According to r2SCAN+rVV10, YScC [P21/m] has a V/N of 20.4 Å^3/atom.